Simulation summary

C2INO (P-1) by HSE06+D3 (remark: without LO-TO splitting) => highest phonon wavenumber at q = 0 (without LO–TO splitting) 2368 1/cm